DFT results

| compound | symmetry | functional | remark | result |
|---|---|---|---|---|
| CoZnSr₂O₄ | P3₁21, trigonal | HSE | - | largest atomic moment 2.43 μB; magnetisation 0.00 T; lead of parallel spins over the best other order -2 meV per magnetic atom |
| Ti2SiS5 | P-1 | r2SCAN+rVV10 | the magnetic order is undecided | largest atomic moment 0.41 μB; magnetisation 0.07 T; size of the spin polarisation at Fermi level 85 %; lead of parallel spins over the best other order 0.0 meV per magnetic atom |